compound  symmetry  method  result
MgRh6P4  P-6m2  r²SCAN  free-carrier plasma energy without interband screening 2.69 eV; solar energy absorption of an opaque layer 49 %; visible light transmittance of a 10 nm film 26 %; average imaginary part of the interband relative permittivity (800–2500 nm) 28
Ba4PdAu  P4/mmm  r²SCAN  density of states at the Fermi energy 0.63 per eV per atom